Computed values

Formula  Case  Theory  Remark  Result
bare (0001) surface of α-Al2O3  surface Al atom (bonded to 3 O, and to I of the adsorbate; 0.5 Å above the adsorbate-free surface's top heavy atom) beside reacted HI (split into I (on Al) and H (on O)), adsorption density 0.73 nm⁻²  r²SCAN ΔSCF on r²SCAN+rVV10 geometries  its lab check passed, but had no case like this; other products may be lower  Al 2p3/2 BE shift from the substrate signal -0.08 eV; initial-state contribution to the Al 2p3/2 core-level shift relative to the substrate peak -0.16 eV; final-state component of the Al 2p3/2 CLS (referenced to the substrate line) 0.08 eV
Si(100)-(2×1), with one H on each dimer atom  Al atom (in C6H19AlN3; bonded to 3 N, and to Si of the surface) of reacted Al(NMe2)3 (turned into C6H19AlN3 (with H from the slab, on Si)), coverage 0.85 per nm²  HSE06 ΔSCF on r²SCAN+rVV10 geometries  not checked against measurements; other products may be lower  core-level Al 2p3/2 binding-energy shift (relative to Al bonded to 3 N in gaseous Al(NMe2)3) -1.22 eV
pristine Al(111)  Al atom (bonded to 3 Cl, and to Al of the surface) of intact adsorbed AlCl3, adsorption density 0.91 nm⁻²  RPBE ΔSCF on r²SCAN+rVV10 geometries  not checked against measurements  XPS chemical shift of Al 2p3/2 vs. Al bonded to 3 Cl in AlCl3(g) (adsorbate-free surface work function added) -4.47 eV
NiAl(110) (clean surface)  surface Al atom (bonded to 6 Ni and 4 Al, and to F of the adsorbate; 0.1 Å above the adsorbate-free surface's top heavy atom) beside reacted WF6 (split into F5W (on Al and Ni) and F (on Al)), adsorption density 1.08 nm⁻²  RPBE ΔSCF on r²SCAN+rVV10 geometries  its lab check passed, but had no case like this; other products may be lower  Al 2p3/2 BE shift from the substrate signal 0.41 eV
non-crystalline SiO2 carrying 4.1 OH per nm² of surface  Al atom (in C6H20AlN3; bonded to 3 N, and to O of the surface) of reacted Al(NMe2)3 (turned into C6H20AlN3 (with H2 from the slab, on O)), adsorption density 0.69 nm⁻²  PBEsol ΔSCF on r²SCAN+rVV10 geometries  not checked against measurements; one small patch, and a learned potential made the glass; the surface is metastable, as it has a lower form; other products may be lower  core-level Al 2p3/2 binding-energy shift (relative to Al bonded to 3 N in gaseous Al(NMe2)3) 1.14 eV
RuAl(110) (clean surface)  Al atom (bonded to 2 C, and to 2 Ru of the surface) of intact adsorbed AlHMe2, adsorption density 1.00 nm⁻²  RPBE ΔSCF on r²SCAN+rVV10 geometries  not checked against measurements; partly dissociated, with a bond stretched by over 18%; at best metastable, as a reacted form is lower  core-level Al 2p3/2 binding-energy shift (relative to Al bonded to H and 2 C in gaseous AlHMe2, after adding the adsorbate-free surface's work function) -3.29 eV
MgO(100) (clean surface)  Al atom (bonded to 3 C, and to O of the surface) of intact adsorbed AlMe3, adsorption density 0.71 nm⁻²  r²SCAN ΔSCF on r²SCAN+rVV10 geometries  not checked against measurements  Al 2p3/2 core-level shift vs. Al bonded to 3 C in gas-phase Al(CH3)3 -2.46 eV; initial-state part of the Al 2p3/2 shift (relative to Al bonded to 3 C in gaseous AlMe3) -1.22 eV; final-state (screening) part of the Al 2p3/2 shift (relative to Al bonded to 3 C in gaseous AlMe3) -1.24 eV
AlN(0001), with NH2 on three in four of the top Al atoms and NH3 on the rest  surface Al atom (bonded to 3 N, and to F of the adsorbate; 1.9 Å below the adsorbate-free surface's top heavy atom) beside reacted XeF2 (split into Xe (with no bond to the surface), F (with no bond to the surface) and F (on Al)), coverage 1.00 per nm²  HSE06 ΔSCF on r²SCAN+rVV10 geometries  its lab check passed, but had no case like this; the slab has an unscreened polarization field; the slab's own field lowers the top's lines by roughly 0.55 eV against the substrate's; other products may be lower  Al 2p3/2 BE shift from the substrate signal -0.06 eV
pristine Ru(0001)  Al atom (bonded to 3 Cl, and to 3 Ru of the surface) of intact adsorbed AlCl3, adsorption density 0.99 nm⁻²  r²SCAN ΔSCF on r²SCAN+rVV10 geometries  not checked against measurements; at best metastable, as a reacted form is lower  XPS chemical shift of Al 2p3/2 vs. Al bonded to 3 Cl in AlCl3(g) (adsorbate-free surface work function added) -4.03 eV; initial-state component of the Al 2p3/2 XPS chemical shift with respect to Al coordinated by 3 Cl in gaseous AlCl3, after addition of the adsorbate-free substrate's work function -1.07 eV; core-hole screening part of ΔEB(Al 2p3/2) relative to Al coordinated by 3 Cl in AlCl3(g), with the adsorbate-free work function Φ added -2.96 eV
clean NiSi(010) surface (indexed in Pnma with b as the shortest axis)  Al atom (in C4H10Al; bonded to 2 C, and to 2 Ni of the surface) of reacted AlEt3 (split into C4H10Al (on Ni) and C2H5 (on Si)), adsorption density 0.89 nm⁻²  PBEsol ΔSCF on r²SCAN+rVV10 geometries  not checked against measurements; the thin slab distorts; the surface is metastable, as it has a lower form; other products may be lower  core-level Al 2p3/2 binding-energy shift (relative to Al bonded to 3 C in gaseous AlEt3, after adding the adsorbate-free surface's work function) -1.34 eV
NH2- and NH-covered beta-phase Si3N4(0001) (6.0 and 6.0 per nm², respectively)  Al atom (in C4H10Al; bonded to 2 C, and to 3 N of the surface) of the adsorbed product of the step N-H* + AlEt3 → N-AlEt2* + C2H6, adsorption density 0.67 nm⁻²  r²SCAN ΔSCF on r²SCAN+rVV10 geometries  not checked against measurements; the product may have lower forms  ΔBE(Al 2p3/2) relative to Al bound to 3 C in TEAl vapor -2.40 eV; initial-state part of the Al 2p3/2 shift (relative to Al bonded to 3 C in gaseous AlEt3) -1.05 eV; final-state (screening) part of the Al 2p3/2 shift (relative to Al bonded to 3 C in gaseous AlEt3) -1.35 eV
Mo(110), with half a layer of O in threefold hollows (2×1)  Al atom (in C2H6Al; bonded to 2 C, and to 2 O of the surface) of reacted AlMe3 (split into C2H6Al (on O) and CH3 (on Mo)), coverage 0.89 per nm²  PBEsol ΔSCF on r²SCAN+rVV10 geometries  not checked against measurements; other products may be lower  core-level Al 2p3/2 binding-energy shift (relative to Al bonded to 3 C in gaseous AlMe3, after adding the adsorbate-free surface's work function) -1.08 eV